CuCs5As2 in R-3m / PBEsol / electron band mass 0.42 mₑ
VCa3N3 in Cmcm, Cr dopant on a vanadium site, sublattice concentration 1/4 / TASK / M_tot per cell 1 Bohr magnetons / highest spin magnetic moment among all atomic sites 1.129 Bohr magnetons
MoSi2-type PdTi2 in I4/mmm, As dopant on a Ti site, sublattice concentration 1/18 / PBEsol / ΔE_sub -0.49 eV
Zr2MoGe2 in P4/mbm / MACE-MPA-0 (machine-learned potential) (remark: without LO-TO splitting) / highest Γ-point phonon frequency 244 cm⁻¹
VNi2PO7 in Cm, neutral vanadium antisite on the Ni site, cell size N_atoms = 33 / PBEsol / M_tot per cell 9 Bohr magnetons / highest spin magnetic moment among all atomic sites 1.499 Bohr magnetons
VIr3 in Pm-3m, Fe substituting for Ir, 8.33% Fe / r2SCAN / cell length a 3.798 Å / average nearest-neighbor distance at the 12-coordinate dopant site 2.667 Å / lattice volume change on a per-atom basis -0.903 %
La2Cu9Mn3P7 in P-6, As substituting for P (next to 3 Cu and 6 Mn), 1 in 14 / HISS (remark: not the ground state) / M_tot per cell 29.82 Bohr magnetons / highest spin magnetic moment among all atomic sites 4.444 Bohr magnetons
ScGeSe(100) surface in P4/nmm, thickness t = 11.0 Å / r2SCAN (remark: doubtful) / DOS within ~0.2 eV of E_F 0.292 states/eV per atom
OsO2Br2 in Fmmm / MS-PBEl (remark: doubtful: the average over energy may be far from the value at the Fermi level itself, and can even change the other way) / DOS within ~0.4 eV of E_F 0.669 states/eV per atom
delta-Al3Pd2, Ir dopant on an Al site (6-fold site), sublattice concentration 1/18 / HSE06 / ΔE_sub 2.77 eV
Cu6Pt7NiCo2 in P1 / PBEsol / ρ 15.47 g/cc / average distance from each atom to its closest neighbor 2.520 Å / cell length a 4.636 Å / b 5.388 Å / length of lattice vector c 9.010 Å / mean Ni–neighbor distance (12 nearest neighbors) 2.695 Å
Fr2Ag4Cu2TeS3 in Cm / PBEsol / volume per atom 31.3 Å^3/atom
YSc3GeBiTe2 in Pm / PET-MAD-S 1.6 (machine-learned potential) / speed of sound (shear waves, polycrystal) 2.559 km/s / θ_D from elastic constants 284.4 K
ZrPdSb2 in P4/nmm / PBEsol / bulk modulus K 111 GPa
PbClI(100) surface in P4/nmm, thickness t = 14.2 Å / WC / conduction band minimum below the vacuum level 3.85 eV
Cu3Ag(001) surface in Imma, thickness t = 7.4 Å / r2SCAN (remark: doubtful) / DOS within ~0.2 eV of E_F 0.366 states/eV per atom